Simulation summary

Formula & Symmetry & Method & Remark & Mixing enthalpy with respect to P-3m1 PtS2 and P-3m1 PtSe2 [meV/atom] \\
\hline
Pt2SeS3 & P-3m1, no. 164 & PET-OMat-S (machine-learned potential) & doubtful: it includes the strain energy of another functional's geometry & 7.670 \\